{"compound": "HF-induced Ge-Ge bond breaking in Ge(GeH3)(OH)2-GeH3 (a germanium cluster model) in water", "system": "4 further explicit waters, etchant at 1 mol/L, associative path", "method": "PBE0-D3(BJ)/SMD//B3LYP-D4", "remark": "this method missed its lab check", "Gibbs energy of the reactant complex relative to the separated reactants (25 °C) [kJ/mol]": 15.0, "Gibbs energy of the first intermediate relative to the separated reactants (adduct, 25 °C) [kJ/mol]": 51.5, "Gibbs energy of the second transition state relative to the separated reactants (Ge-Ge breaks, 25 °C) [kJ/mol]": 129.4, "Gibbs energy of the second intermediate relative to the separated reactants (with the bond broken and a new group on the center, 25 °C) [kJ/mol]": 123.0, "Gibbs energy of the product complex relative to the separated reactants (25 °C) [kJ/mol]": 12.5}
{"compound": "Ge–H oxidation reaction between GeH3-H and H2SO5 in water", "system": "3 further explicit waters, etchant at 1 mol/L, its parts already together, one-step oxidation", "method": "r2SCAN-D4/SMD//B3LYP-D4", "remark": "this method missed its lab check", "Gibbs energy of the reactant complex relative to the separated reactants (25 °C) [kJ/mol]": 28.2, "Gibbs energy of the transition state relative to the separated reactants (Ge-O forms, H-O forms, Ge-H breaks, O-O breaks and H transfer, 25 °C) [kJ/mol]": 65.8, "Gibbs energy of the product complex relative to the separated reactants (25 °C) [kJ/mol]": -358.8}
{"compound": "reaction SiH(SiH3)2-SiH3 + HF (Si-Si cleavage, aqueous, Si cluster model)", "system": "2 further explicit waters, etchant at 1 mol/L, direct path with no adduct", "method": "LC-ωPBE-D3(BJ)/SMD//B3LYP-D4", "remark": "this method missed its lab check", "Gibbs energy of the reactant complex relative to the separated reactants (25 °C) [kJ/mol]": 30.8, "Gibbs energy of the transition state relative to the separated reactants (Si-F forms, Si-Si breaks and 3 H transfers, 25 °C) [kJ/mol]": 148.5, "Gibbs energy of the product complex relative to the separated reactants (25 °C) [kJ/mol]": -23.5}
{"compound": "aqueous-phase oxidation of Al(OH)2(H2O)-NH2 (a model cluster for AlN) with H2O2 at the Al-N bond", "system": "3 further explicit waters, etchant at 1 mol/L, multistep oxidation", "method": "ωB97M-V/SMD//B3LYP-D4", "remark": "this method missed its lab check; includes the metal's uptake of water; the metal may hold too few waters", "Gibbs energy of the reactant complex relative to the separated reactants (25 °C) [kJ/mol]": 6.9, "Gibbs energy of the first transition state relative to the separated reactants (Al-O forms and 2 H transfers, 25 °C) [kJ/mol]": 50.9, "Gibbs energy of the intermediate relative to the separated reactants (with the bond whole and a new group other than water on the metal, 25 °C) [kJ/mol]": 20.0, "Gibbs energy of the product complex relative to the separated reactants (25 °C) [kJ/mol]": -88.3}
{"compound": "the aqueous cleavage of the Si-N bond of SiH(OH)2-NHSiH3 (a cluster model of silicon nitride) by HF2⁻ with NH4⁺", "system": "3 further explicit waters, etchant at 1 mol/L, its parts already together, associative path", "method": "ωB97M-V/C-PCM//B3LYP-D4", "remark": "this method missed its lab check", "Gibbs energy of the reactant complex relative to the separated reactants (25 °C) [kJ/mol]": 12.6, "Gibbs energy of the first transition state relative to the separated reactants (Si-F forms, 25 °C) [kJ/mol]": 36.3, "Gibbs energy of the first intermediate relative to the separated reactants (adduct, 25 °C) [kJ/mol]": 31.8, "Gibbs energy of the second transition state relative to the separated reactants (H transfer, 25 °C) [kJ/mol]": 57.3, "Gibbs energy of the second intermediate relative to the separated reactants (adduct, 25 °C) [kJ/mol]": 1.7, "Gibbs energy of the third transition state relative to the separated reactants (Si-N breaks, 25 °C) [kJ/mol]": 8.2}
{"compound": "GeH(OH)2–SiH3 + H2O (aqueous Ge–Si cleavage assisted by NH3, SiGe cluster model)", "system": "3 further explicit waters, etchant at 1 mol/L, associative path", "method": "PBE0-D3(BJ)/SMD//B3LYP-D4", "remark": "this method missed its lab check", "Gibbs energy of the reactant complex relative to the separated reactants (25 °C) [kJ/mol]": 8.4, "Gibbs energy of the first intermediate relative to the separated reactants (adduct, 25 °C) [kJ/mol]": 47.8, "Gibbs energy of the second transition state relative to the separated reactants (Ge-Si breaks, 25 °C) [kJ/mol]": 114.0, "Gibbs energy of the second intermediate relative to the separated reactants (with the bond broken and a new group on the center, 25 °C) [kJ/mol]": 99.2, "Gibbs energy of the third transition state relative to the separated reactants (H transfer, 25 °C) [kJ/mol]": 105.6, "Gibbs energy of the product complex relative to the separated reactants (25 °C) [kJ/mol]": 2.7}
{"compound": "oxidation of the germanium model compound Ge(OH)F2–GeH3 at its Ge–Ge bond with AcOOH in water", "system": "3 further explicit waters, etchant at 1 mol/L, multistep oxidation", "method": "r2SCAN-D4/SMD//B3LYP-D4", "remark": "this method missed its lab check", "Gibbs energy of the reactant complex relative to the separated reactants (25 °C) [kJ/mol]": 20.8, "Gibbs energy of the first intermediate relative to the separated reactants (with the bond broken and nothing in its place, 25 °C) [kJ/mol]": 38.3, "Gibbs energy of the second intermediate relative to the separated reactants (with the bond broken and nothing in its place, 25 °C) [kJ/mol]": 37.9, "Gibbs energy of the third transition state relative to the separated reactants (Ge-O forms, O-O breaks and 2 H transfers, 25 °C) [kJ/mol]": 55.2, "Gibbs energy of the product complex relative to the separated reactants (25 °C) [kJ/mol]": -341.4}
{"compound": "Si-Ge bond breaking by OH⁻(aq) in SiGe modeled as a Si(OH)3-Ge(GeH3)3 cluster", "system": "3 further explicit waters, etchant at 1 mol/L, associative path", "method": "ωB97M-V/C-PCM//B3LYP-D4", "remark": "this method missed its lab check", "Gibbs energy of the reactant complex relative to the separated reactants (25 °C) [kJ/mol]": -22.1, "Gibbs energy of the first transition state relative to the separated reactants (Si-O forms, 25 °C) [kJ/mol]": 27.3, "Gibbs energy of the first intermediate relative to the separated reactants (adduct, 25 °C) [kJ/mol]": -16.3, "Gibbs energy of the second intermediate relative to the separated reactants (with the bond broken and a new group on the center, 25 °C) [kJ/mol]": -78.5, "Gibbs energy of the third transition state relative to the separated reactants (H transfer, 25 °C) [kJ/mol]": -40.7, "Gibbs energy of the product complex relative to the separated reactants (25 °C) [kJ/mol]": -87.0}
{"compound": "Si(OSiH3)(SiH3)2-H + H2O2 + HCl reaction in water oxidizing the Si-H bond (cluster model of silicon's native oxide)", "system": "3 further explicit waters, etchant at 1 mol/L, its parts already together, multistep oxidation", "method": "LC-ωPBE-D3(BJ)/SMD//B3LYP-D4", "remark": "this method missed its lab check", "Gibbs energy of the reactant complex relative to the separated reactants (25 °C) [kJ/mol]": 29.5, "Gibbs energy of the intermediate relative to the separated reactants (adduct, 25 °C) [kJ/mol]": 109.4, "Gibbs energy of the second transition state relative to the separated reactants (H-O forms, Si-H breaks, O-O breaks and H transfer, 25 °C) [kJ/mol]": 128.0, "Gibbs energy of the product complex relative to the separated reactants (25 °C) [kJ/mol]": -427.2}
{"compound": "reaction of HCl with In(OH)2(H2O)–OIn(OH)2(H2O) (model compound for In2O3) that cleaves the In–O linkage in aqueous solution", "system": "3 further explicit waters, etchant at 1 mol/L, its parts already together, a path on which the metal first binds the new group", "method": "LC-ωPBE-D3(BJ)/SMD//B3LYP-D4", "remark": "this method missed its lab check; includes the metal's uptake of water; the metal may hold too few waters; forms with a further bridge, which can be much lower, were left out", "Gibbs energy of the reactant complex relative to the separated reactants (25 °C) [kJ/mol]": -101.4, "Gibbs energy of the first transition state relative to the separated reactants (In-Cl forms, 25 °C) [kJ/mol]": -78.6, "Gibbs energy of the intermediate relative to the separated reactants (with the bond whole and a new group other than water on the metal, 25 °C) [kJ/mol]": -116.1, "Gibbs energy of the second transition state relative to the separated reactants (In-O breaks, 25 °C) [kJ/mol]": -85.3, "Gibbs energy of the product complex relative to the separated reactants (25 °C) [kJ/mol]": -90.7}
{"compound": "breaking of the Ga-O bond in a cluster model of Ga2O3, GaF2(H2O)-OGa(OH)2(H2O), on reaction with F⁻ in the aqueous phase", "system": "3 further explicit waters, etchant at 1 mol/L, a path on which the metal first binds the new group", "method": "PBE0-D3(BJ)/SMD//B3LYP-D4", "remark": "this method missed its lab check; includes the metal's uptake of water; the metal may hold too few waters; forms with a further bridge, which can be much lower, were left out", "Gibbs energy of the reactant complex relative to the separated reactants (25 °C) [kJ/mol]": -16.2, "Gibbs energy of the intermediate relative to the separated reactants (with the bond whole and a new group other than water on the metal, 25 °C) [kJ/mol]": -25.8, "Gibbs energy of the product complex relative to the separated reactants (25 °C) [kJ/mol]": -19.3}
{"compound": "reaction of HCl with MoO2(OH)–OMoO2OH (model compound for MoO3) that cleaves the Mo–O linkage in aqueous solution", "system": "3 further explicit waters, etchant at 1 mol/L, its parts already together, a path on which the metal first binds the new group", "method": "LC-ωPBE-D3(BJ)/SMD//B3LYP-D4", "remark": "this method missed its lab check; includes the metal's uptake of water; the metal may hold too few waters; forms with a further bridge, which can be much lower, were left out", "Gibbs energy of the reactant complex relative to the separated reactants (25 °C) [kJ/mol]": -9.2, "Gibbs energy of the first transition state relative to the separated reactants (Mo-Cl forms, 25 °C) [kJ/mol]": 9.4, "Gibbs energy of the intermediate relative to the separated reactants (with the bond whole and a new group other than water on the metal, 25 °C) [kJ/mol]": -16.5, "Gibbs energy of the second transition state relative to the separated reactants (Mo-O breaks and H transfer, 25 °C) [kJ/mol]": 27.5, "Gibbs energy of the product complex relative to the separated reactants (25 °C) [kJ/mol]": 8.4}
{"compound": "reaction of H3PO4 with WO2(OH)–OWO2OH (model compound for WO3) that cleaves the W–O linkage in aqueous solution", "system": "4 further explicit waters, etchant at 1 mol/L, a path on which the metal first binds the new group", "method": "r2SCAN-D4/SMD//B3LYP-D4", "remark": "this method missed its lab check; includes the metal's uptake of water; the metal may hold too few waters; forms with a further bridge, which can be much lower, were left out", "Gibbs energy of the reactant complex relative to the separated reactants (25 °C) [kJ/mol]": -60.3, "Gibbs energy of the first intermediate relative to the separated reactants (with the bond whole and a new group other than water on the metal, 25 °C) [kJ/mol]": -26.1, "Gibbs energy of the second transition state relative to the separated reactants (H transfer, 25 °C) [kJ/mol]": -26.7, "Gibbs energy of the second intermediate relative to the separated reactants (with the bond whole and a new group other than water on the metal, 25 °C) [kJ/mol]": -49.5, "Gibbs energy of the third transition state relative to the separated reactants (H transfer, 25 °C) [kJ/mol]": -29.3, "Gibbs energy of the third intermediate relative to the separated reactants (with the bond whole and a new group other than water on the metal, 25 °C) [kJ/mol]": -40.0}
{"compound": "breaking of the Si-O bond in a cluster model of SiO2, Si(OSiH3)F2-OSiH3, on reaction with F⁻ in the aqueous phase", "system": "no further explicit waters, etchant at 1 mol/L, associative path", "method": "ωB97M-V/C-PCM//B3LYP-D4", "remark": "this method missed its lab check; with so few waters the separated reactants lie too high, so the etchant seems too reactive", "Gibbs energy of the reactant complex relative to the separated reactants (25 °C) [kJ/mol]": 15.3, "Gibbs energy of the first transition state relative to the separated reactants (Si-F forms, 25 °C) [kJ/mol]": 26.9, "Gibbs energy of the intermediate relative to the separated reactants (adduct, 25 °C) [kJ/mol]": -88.5, "Gibbs energy of the product complex relative to the separated reactants (25 °C) [kJ/mol]": 50.4}
{"compound": "HO2⁻-mediated cleavage of the Si-N bond of the silicon nitride cluster model Si(NHSiH3)(NH2)2-NHSiH3 in water, the O-O bond of HO2⁻ staying intact", "system": "3 further explicit waters, etchant at 1 mol/L, associative path", "method": "r2SCAN-D4/SMD//B3LYP-D4", "remark": "this method missed its lab check", "Gibbs energy of the reactant complex relative to the separated reactants (25 °C) [kJ/mol]": 14.0, "Gibbs energy of the intermediate relative to the separated reactants (adduct, 25 °C) [kJ/mol]": 30.6, "Gibbs energy of the second transition state relative to the separated reactants (Si-N breaks and H transfer, 25 °C) [kJ/mol]": 40.3, "Gibbs energy of the product complex relative to the separated reactants (25 °C) [kJ/mol]": -27.9}
{"compound": "the aqueous cleavage of the Si-H bond of Si(SiH3)(OH)2-H (a cluster model of silicon) by water (helped by NH3)", "system": "3 further explicit waters, etchant at 1 mol/L, associative path", "method": "LC-ωPBE-D3(BJ)/SMD//B3LYP-D4", "remark": "this method missed its lab check", "Gibbs energy of the reactant complex relative to the separated reactants (25 °C) [kJ/mol]": 12.5, "Gibbs energy of the first transition state relative to the separated reactants (Si-O forms and H transfer, 25 °C) [kJ/mol]": 47.5, "Gibbs energy of the intermediate relative to the separated reactants (adduct, 25 °C) [kJ/mol]": 41.4, "Gibbs energy of the second transition state relative to the separated reactants (Si-H breaks and H transfer, 25 °C) [kJ/mol]": 69.5, "Gibbs energy of the product complex relative to the separated reactants (25 °C) [kJ/mol]": -72.0}
{"compound": "aqueous-phase oxidation of the Si-Si bond of SiH3-SiH3 (Si cluster model) by H2O2", "system": "2 further explicit waters, etchant at 1 mol/L, multistep oxidation", "method": "r2SCAN-D4/SMD//B3LYP-D4", "remark": "this method missed its lab check", "Gibbs energy of the reactant complex relative to the separated reactants (25 °C) [kJ/mol]": 28.6, "Gibbs energy of the first transition state relative to the separated reactants (Si-O forms, 25 °C) [kJ/mol]": 115.3, "Gibbs energy of the intermediate relative to the separated reactants (with the bond whole, 25 °C) [kJ/mol]": 104.6, "Gibbs energy of the second transition state relative to the separated reactants (Si-O forms, Si-Si breaks and O-O breaks, 25 °C) [kJ/mol]": 92.3, "Gibbs energy of the product complex relative to the separated reactants (25 °C) [kJ/mol]": -464.7}
{"compound": "aqueous wet-etch step in which water breaks the Si-Cl bond of the post-halogen-etch silicon model cluster Si(SiH3)3-Cl", "system": "6 further explicit waters, in pure water, direct path with no adduct", "method": "LC-ωPBE-D3(BJ)/SMD//B3LYP-D4", "remark": "this method missed its lab check", "Gibbs energy of the reactant complex relative to the separated reactants (25 °C) [kJ/mol]": 23.5, "Gibbs energy of the transition state relative to the separated reactants (Si-O forms, Si-Cl breaks and H transfer, 25 °C) [kJ/mol]": 31.1, "Gibbs energy of the product complex relative to the separated reactants (25 °C) [kJ/mol]": 0.3}
{"compound": "HF-assisted H2O2 oxidation of the Si–H bond in Si(SiH3)2(OH)-H in water (Si cluster model)", "system": "3 further explicit waters, etchant at 1 mol/L, its parts already together, multistep oxidation", "method": "PBE0-D3(BJ)/SMD//B3LYP-D4", "remark": "this method missed its lab check", "Gibbs energy of the reactant complex relative to the separated reactants (25 °C) [kJ/mol]": 12.1, "Gibbs energy of the intermediate relative to the separated reactants (adduct, 25 °C) [kJ/mol]": 67.8, "Gibbs energy of the second transition state relative to the separated reactants (H-O forms, Si-H breaks, O-O breaks and 3 H transfers, 25 °C) [kJ/mol]": 92.3, "Gibbs energy of the product complex relative to the separated reactants (25 °C) [kJ/mol]": -422.1}
{"compound": "aqueous-phase oxidation of SiF3-SiH3 (a model cluster for silicon) by ClO⁻ at the Si-Si bond", "system": "3 further explicit waters, etchant at 1 mol/L, multistep oxidation", "method": "LC-ωPBE-D3(BJ)/SMD//B3LYP-D4", "remark": "this method missed its lab check", "Gibbs energy of the reactant complex relative to the separated reactants (25 °C) [kJ/mol]": 42.1, "Gibbs energy of the intermediate relative to the separated reactants (adduct, 25 °C) [kJ/mol]": -24.4, "Gibbs energy of the second transition state relative to the separated reactants (2 Si-O bonds form, Si-Si breaks, O-Cl breaks and 2 H transfers, 25 °C) [kJ/mol]": 40.1, "Gibbs energy of the product complex relative to the separated reactants (25 °C) [kJ/mol]": -494.2}
{"compound": "the aqueous cleavage of the Si-N bond of Si(OPO(OH)2)(OH)2-NHSiH3 (a cluster model of nitride in phosphoric acid) by HF with HCl", "system": "3 further explicit waters, etchant at 1 mol/L, its parts already together, associative path", "method": "LC-ωPBE-D3(BJ)/SMD//B3LYP-D4", "remark": "this method missed its lab check", "Gibbs energy of the reactant complex relative to the separated reactants (25 °C) [kJ/mol]": -21.3, "Gibbs energy of the first transition state relative to the separated reactants (Si-F forms and H transfer, 25 °C) [kJ/mol]": -8.5, "Gibbs energy of the intermediate relative to the separated reactants (adduct, 25 °C) [kJ/mol]": -60.1, "Gibbs energy of the second transition state relative to the separated reactants (Si-N breaks, 25 °C) [kJ/mol]": -35.0, "Gibbs energy of the product complex relative to the separated reactants (25 °C) [kJ/mol]": -81.1}
{"compound": "NH4⁺-assisted cleavage by F⁻ of the Ge–Si bond in a GeH(SiH3)(OH)-SiH3 cluster representing SiGe in water", "system": "3 further explicit waters, etchant at 1 mol/L, its parts already together, direct path with no adduct", "method": "ωB97M-V/SMD//B3LYP-D4", "remark": "this method missed its lab check", "Gibbs energy of the reactant complex relative to the separated reactants (25 °C) [kJ/mol]": 26.7, "Gibbs energy of the intermediate relative to the separated reactants (with the bond broken and a new group on the center, 25 °C) [kJ/mol]": 131.5, "Gibbs energy of the second transition state relative to the separated reactants (H transfer, 25 °C) [kJ/mol]": 133.7, "Gibbs energy of the product complex relative to the separated reactants (25 °C) [kJ/mol]": 12.2}
{"compound": "breaking of the Si-O bond in a cluster model of SiO2, Si(OSiH3)2(OH)-OSiH3, by H3PO4 with H3O⁺ participation in the aqueous phase", "system": "3 further explicit waters, etchant at 1 mol/L, its parts already together, associative path", "method": "ωB97M-V/SMD//B3LYP-D4", "remark": "this method missed its lab check", "Gibbs energy of the reactant complex relative to the separated reactants (25 °C) [kJ/mol]": 33.0, "Gibbs energy of the first transition state relative to the separated reactants (Si-O forms, 25 °C) [kJ/mol]": 60.4, "Gibbs energy of the first intermediate relative to the separated reactants (adduct, 25 °C) [kJ/mol]": 54.5, "Gibbs energy of the second transition state relative to the separated reactants (H transfer, 25 °C) [kJ/mol]": 78.7, "Gibbs energy of the second intermediate relative to the separated reactants (adduct, 25 °C) [kJ/mol]": 72.8, "Gibbs energy of the third intermediate relative to the separated reactants (adduct, 25 °C) [kJ/mol]": 69.6}
{"compound": "F⁻-induced Sn–N scission under aqueous conditions in the SnF3-NHSn(OH)3 cluster model of an oxidized tin nitride surface", "system": "3 further explicit waters, etchant at 1 mol/L, a path on which the metal first binds the new group", "method": "r2SCAN-D4/SMD//B3LYP-D4", "remark": "this method missed its lab check; includes the metal's uptake of water; the metal may hold too few waters; forms with a further bridge, which can be much lower, were left out", "Gibbs energy of the reactant complex relative to the separated reactants (25 °C) [kJ/mol]": -182.6, "Gibbs energy of the first transition state relative to the separated reactants (Sn-F forms, 25 °C) [kJ/mol]": -148.3, "Gibbs energy of the intermediate relative to the separated reactants (with the bond whole and a new group other than water on the metal, 25 °C) [kJ/mol]": -225.9, "Gibbs energy of the second transition state relative to the separated reactants (Sn-O forms and Sn-N breaks, 25 °C) [kJ/mol]": -114.5, "Gibbs energy of the product complex relative to the separated reactants (25 °C) [kJ/mol]": -223.0}